Computed values

[r2SCAN meta-GGA] cubic strontium titanium trioxide, Cl interstitial defect (remark: the guest may have taken a host atom's site): dNN(Cl–Ti) at q = +1 = 2.29 Å, dNN(Cl–Ti) at q = -1 = 2.32 Å
[DD-RSH-CAM] tetragonal perovskite lead(II) titanate, Cl interstitial defect (remark: the guest may have taken a host atom's site): dNN(Cl–Ti) at q = +1 = 2.43 Å, dNN(Cl–Ti) at q = -1 = 2.45 Å
[DD-RSH-CAM] rutile TiO2 in P42/mnm, Cl on O's site: dNN(Cl–Ti) at q = +1 = 2.31 Å, magnitude of the Cl displacement from its lattice site for defect charge +1 = 0.20 Å, dNN(Cl–Ti) at q = 0 = 2.31 Å, magnitude of the Cl displacement from its lattice site for defect charge 0 = 0.15 Å